First-principles data

α-quartz O<sub>2</sub>Si [P3<sub>2</sub>21], hafnium–hydrogen defect pair (Hf<sub>Si</sub>–H<sub>i</sub>), charge 0, spin 1/2, about C1 symmetry, nucleus: Hf with 4 O at 1.91 to 1.93 Å and 1 H at 2.34 Å, part of the defect, 2.34 Å from the atom with the most spin by PBEsol on HSE06 geometries (remark: this charge is never the stable one) -> site spin magnetisation (Voronoi-cell integration) 0.013 electrons
4H-CSi, hydrogen–hydrogen defect pair (H<sub>i</sub>–H<sub>i</sub>), 4H polytype, charge -1, spin 1/2, about C1 symmetry, nucleus: Si with 4 C at 1.89 to 1.90 Å and 1 H at 1.90 Å, 1.9 Å from the atom with the most spin by HSE (remark: this charge is never the stable one) -> site spin magnetisation (Voronoi-cell integration) 0.017 electrons, integrated s spin density inside the atomic PAW sphere 0.005 electrons, l = 1 component of the spin population in the atom's PAW sphere -0.004 electrons, atomic d spin population ρ<sub>d</sub> (PAW sphere) 0.014 electrons
monoclinic HfO2 [P21/c], Ti on Hf's site, charge -1, spin 1/2, about C1 symmetry, nucleus: Ti with 7 O at 2.03 to 2.32 Å, part of the defect and with the most spin by r2SCAN on HSE06 geometries -> site spin magnetisation (Voronoi-cell integration) 0.883 electrons
diamond cubic Si [Fd-3m], Ge on Si's site next to Zn on Si's site, charge 0, spin 1, about Cs symmetry, nucleus: Si with 3 Si at 2.33 to 2.35 Å and 1 Zn at 2.44 Å, 3.92 Å from the atom with the most spin, mean of 2 alike by HSE (remark: the ground state is unsure) -> site spin magnetisation (Voronoi-cell integration) 0.230 electrons, integrated s spin density inside the atomic PAW sphere 0.010 electrons, l = 1 component of the spin population in the atom's PAW sphere 0.094 electrons, atomic d spin population ρ<sub>d</sub> (PAW sphere) 0.003 electrons